| Crystal | Case | Functional | Remark | ²⁷Al isotropic hyperfine coupling constant [MHz] | ²⁷Al anisotropic hyperfine constant b (A∥ = a + 2b) [MHz] |
|---|---|---|---|---|---|
| wurtzite aluminum nitride | Ge-on-Al substitution next to a Zn-on-Al substitution (GeAl–ZnAl), charge +1, spin 1/2, about C1 symmetry, nucleus: Al with 4 N at 1.87 to 1.90 Å, 1.9 Å from the atom with the most spin, the higher in isotropic coupling's size of 2 such | DFT-HSE06 | the isotropic part lacks core polarization | -24.1 | 0.99 |